Calculated properties

Within HSE06 hybrid DFT, Na3Rh2NpS6 (C2/m, #12) is found to have a calculated minimum direct band gap of 1.31 eV. FrS3 (P-1) was studied in r2SCAN+rVV10, where its calculated minimum direct band gap equals 1.99 eV, its calculated band gap including spin-orbit coupling equals 1.74 eV and its calculated direct gap Eg,dir with spin-orbit coupling included equals 1.99 eV. Re3Se4Cl (P-1) was studied in HSE06 hybrid DFT, where its calculated minimum direct band gap equals 1.91 eV, its calculated band gap including spin-orbit coupling equals 1.61 eV and its calculated direct gap Eg,dir with spin-orbit coupling included equals 1.81 eV. Experiment gives it an optical gap of 1.48 eV (indirect, exfoliated multilayer flakes). Within HSE06 hybrid DFT, Mn5(HPO4)2(PO4)2·4H2O (C2/c) is found to have a calculated minimum direct band gap of 5.08 eV.